First-principles data

Formula, Symmetry, Method, Volume per atom [Å3/atom]
ordered Hg0.5Zn0.5Se, "P3m1, No. 156", PBEsol, 25.6